First-principles data

According to HSE06 hybrid DFT, La/Mo co-doped tetragonal ZrO2 (P42/nmc) with 6.25% La and 3.12% Mo on the cation sites (fully relaxed, single Zr29La2MoO64 SQS) (remark: the same calculation in r2SCAN+rVV10 missed its lab check) has a tr(ε^S)/3 (static, relative) of 42.9, a lowest principal static dielectric constant at constant strain of 23.4, an intermediate principal value of the clamped static dielectric tensor of 49.3 and a highest principal component of the static clamped-strain permittivity of 56.1. According to HSE06 on r2SCAN geometries, an O atom (bonded to 1 In, 1 Ga and 1 Zn; 3.94 Å from the defect) at an O vacancy holding two H (charge 0; as two H on metals; the missing O was bonded to 2 In and 1 Ga; nearest metals In at 2.0 Å, Ga at 2.0 Å, In at 2.9 Å, Ga at 3.6 Å and Ga at 3.9 Å) in InGaZnO4 (amorphous) (remark: such values missed their lab check; a learned potential made the glass; includes a lasting rearrangement of the glass) has a NQCC C_Q for ¹⁷O of 4.88 MHz. At the r2SCAN with semicore states level, an O atom (bonded to 1 In and 2 Ga at 1.81 to 2.16 Å) in amorphous In-Ga-Zn oxide (In:Ga:Zn = 3:2:1) (defect-free, quenched sample 1) (remark: such values missed their lab check; a learned potential made the glass; the sign means little, as η is near 1) shows a NQCC C_Q for ¹⁷O of -4.01 MHz. At the r2SCAN+rVV10//rev-vdW-DF2 level, the reaction TiCpCl3* → TiCl3* + (Cp)* on Si-terminated C54-TiSi2(111) (remark: the same calculation in rev-vdW-DF2 missed its lab check; DFT didn't follow the whole path) shows a forward activation barrier from the adsorbed reactant of 1.06 eV and a saddle-point energy with respect to the gaseous reactant of 0.46 eV. At the HSE06 (relaxed in HSE06) level, an interstitial H2 molecule in amorphous In-Zn oxide (In:Zn = 1:2) (remark: a learned potential made the glass; not checked against measurements) shows a standard deviation σ over sites neighbouring voids of the smallest single-jump energy barrier for H2 to form a metal–hydrogen bond and an OH group in the 0 charge state of 0.08 eV and a standard deviation of the lowest single-hop H2 migration barrier over void-adjacent sites in charge state 0 of 0.25 eV. According to CCSD(T)//ωB97X-D3(BJ), the gas-phase dissociative ionization e⁻ + SnBrI3 → SnBrI2⁺ + I + 2 e⁻ (remark: not checked against measurements) has a thermodynamic threshold (T = 0 K) of 10.09 eV. According to transition-state theory on r2SCAN+rVV10, the reaction Hf-O + HCl → Hf-Cl + H-O of one molecule with one Hf-O bond in amorphous phase of HfSiO4 (scissile bond 1.99 Å, one site picked for a low-lying TS, Hf reaction center bound to 5 O, departing O bound to 1 Si and 1 Hf at 109° from the scissile bond) (remark: not checked against measurements; a learned potential made the glass; the search is unsure in glasses with a metal; the attacked bond doesn't fully break; no tunnelling or back reaction) has a common logarithm of the rate constant in s⁻¹ at T = 400 °C, given a molecule neighboring the bond of 11.2, a reaction rate per bond at 400 °C in equilibrium with a gas reservoir at 1 bar (log10 of the value in s⁻¹) of 7.7, a common logarithm of the rate constant in s⁻¹ at T = 900 °C, given a molecule neighboring the bond of 11.7 and a reaction rate per bond at 900 °C in equilibrium with a gas reservoir at 1 bar (log10 of the value in s⁻¹) of 6.8. According to r2SCAN on r2SCAN+rVV10 geometries, a C atom (bonded to 2 H, C and Ru) of intact adsorbed RuCpEt(CO)2 on O(2×2)/Ru(0001) surface with hcp-site O at 1/4 ML coverage (at a coverage of 0.99/nm²) (remark: at best metastable, as a reacted form is lower) has a net Bader charge of the carbon atom in the ground state of -0.16 e, a Bader charge on C in the core-hole state, including the charge of the hole of -1.08 e and a ΔN_Bader of the adsorbate (core-hole state minus ground state, overestimates charge transfer) of 0.75. According to harmonic transition-state theory on optB88-vdW//rev-vdW-DF2, SiClN(CH3)2(ads) → SiN(CH3)2(ads) + Cl(ads) on Si-terminated CoSi2(111) (remark: the same calculation in rev-vdW-DF2 missed its lab check on barriers; no saddle was found on the path) has a log10 k_fwd (s⁻¹) at 200 °C of 7.7, a log10 k_fwd (s⁻¹) at 300 °C of 9.0, a log10 k_fwd (s⁻¹) at 400 °C of 10.0 and a log₁₀(k_−1/s⁻¹), reverse step, per site with θ = 1 for each reacting adsorbate, T = 300 °C of 11.7. At the HSE06 on r2SCAN+rVV10 geometries level, m-phase ZrO2 (P21/c), Ge dopant at 3.12% of cation sites, non-charge-compensated O vacancies at 3.12% of O sites (fully relaxed, single Zr31GeO62 SQS) (remark: not checked against measurements) shows a relative energy with respect to the ferroelectric Pca2_1 phase of -52.1 meV per formula unit. According to HSE06 ΔSCF on r2SCAN+rVV10 geometries, an N atom (in C16H41N4Nb; bonded to H, 2 C and Nb; donating an H bond to O; N-C 1.49 Å, N-Nb 2.38 Å) of reacted Nb(NtBu)(NEt2)3 (turned into C16H41N4Nb (with H2 from the slab, on O)) on α-cristobalite SiO2(101) with 4.9 single silanols per nm² (coverage 0.61 per nm²) (remark: not checked against measurements; other products may be lower) has a core-level N 1s binding-energy shift (relative to N bonded to 2 C and Nb in gaseous Nb(NtBu)(NEt2)3) of 2.76 eV. According to ωB97M-V//ωB97X-D3(BJ), the gas-phase dissociation Fe(O2CH)⁺ → Fe⁺ + O2CH (remark: not checked against measurements; a ground state's spin is unsure) has a ΔE of dissociation at 0 K of 4.39 eV.